Computed values

crystal & functional & remark & result \\
\hline
one Bi adatom on unsupported graphene with a tri-vacancy & HSE06+rVV10 on r2SCAN+rVV10 geometries & the same calculation in r2SCAN+rVV10 missed its lab check & E$_{b}$ at the lowest-energy site, relative to the free atom (positive = bound) 4.59 eV; transition-state energy relative to the isolated atom, for passage through the sheet -1.99 eV; energy relative to an adatom on the pristine sheet at its deepest site -4.40 eV; energy of the penetration transition state referenced to the adatom on the pristine sheet -1.79 eV \\
single In atom on a freestanding h-BN monolayer with a tetravacancy made by removing one nitrogen atom and its three nearest neighbours & rev-vdW-DF2 on r2SCAN+rVV10 geometries & the same calculation in r2SCAN+rVV10 missed its lab check & E$_{b}$ at the lowest-energy site, relative to the free atom (positive = bound) 4.87 eV; energy relative to an adatom on the pristine sheet at its deepest site -4.58 eV \\
lone platinum atom on a free-standing one-layer 1H-NbS$_{2}$ membrane with one missing S atom in the top face & RPBE on rev-vdW-DF2 geometries & the same calculation in r2SCAN+rVV10 missed its lab check & E$_{b}$ at the lowest-energy site, relative to the free atom (positive = bound) 4.66 eV; transition-state energy relative to the isolated atom, for passage through the sheet -2.51 eV; energy relative to an adatom on the pristine sheet at its deepest site -1.38 eV; energy of the penetration transition state referenced to the adatom on the pristine sheet 0.78 eV \\
one Co adatom on unsupported graphene with a tri-vacancy & HSE06+rVV10 on r2SCAN+rVV10 geometries & the same calculation in r2SCAN+rVV10 missed its lab check & E$_{b}$ at the lowest-energy site, relative to the free atom (positive = bound) 5.74 eV; transition-state energy relative to the isolated atom, for passage through the sheet -5.70 eV; energy relative to an adatom on the pristine sheet at its deepest site -5.47 eV; energy of the penetration transition state referenced to the adatom on the pristine sheet -5.43 eV \\